First-principles data

amorphous Ga-Zn-O with Ga:Zn = 5:1, Ga atom (bonded to 4 O; 3.41 Å from the defect) at an O vacancy with one H 2.9 Å away (charge -1; as H on metal; the missing O was bonded to 3 Ga; the metals nearest to the vacant site are Ga at 1.5 Å, Ga at 1.6 Å, Ga at 2.1 Å, Ga at 3.1 Å and Ga at 3.5 Å)
functional: LAK on r2SCAN geometries
remark: such values missed their lab check; a learned potential made the glass; metals trap two of the electrons; the sign means little, as η is near 1
⁷¹Ga C_Q: 19.7 MHz